With ωB97M-V with measured sublimation enthalpies, we obtain for the reaction 1/2 [Cu(Me-amd)]2(g) → Cu(s) + 1/2 HMe-amd(g) + 1/2 CH3CHNCH3(g) + 1/2 HCN(g) (HMe-amd: N,N'-dimethylacetamidine, Me-amd: N,N'-dimethylacetamidinate) (remark: this method missed its lab check) an enthalpy of reaction at 298 K of 0.21 eV.
Calculations on the reaction Ti(N(CH3)2)3Cp(g) + 2 SiH2Cl2(g) → TiSi2(s) + CpH(g) + 3 CH3NCH2(g) + H2(g) + 4 HCl(g) with ωB97M(2) with measured sublimation enthalpies and rev-vdW-DF2's formation energy of the solid (remark: the same calculation in ωB97M-V missed its lab check) yield an enthalpy of reaction at 298 K of 6.48 eV.
With CCSD(T) with measured sublimation enthalpies, we obtain for the net reaction IrH(PF₃)₄ (gas) + 4 N₂O (gas) ⟶ Ir (solid) + 4 POF₃ (gas) + 1/2 H₂ (gas) + 4 N₂ (gas) an enthalpy of reaction at 298 K of -13.46 eV.
Calculations on the reaction WOCl4(g) + 2 Zn(C2H5)2(g) → W(s) + 2 ZnCl2(g) + 3/2 C2H4(g) + 2 C2H6(g) + CO(g) + H2(g) with ωB97M-V with measured sublimation enthalpies (remark: this method missed its lab check) yield an enthalpy of reaction at 298 K of -2.02 eV.